First-principles data

| Compound | Symmetry | Functional | Result |
|---|---|---|---|
| hexagonal Nb2Sn2C | P6_3/mmc | r2SCAN | calculated band gap 0.0 eV |
| orthorhombic HfRe2N6 | Pbcn | HSE06 | calculated least direct gap 2.13 eV; calculated band gap with spin-orbit coupling 1.94 eV |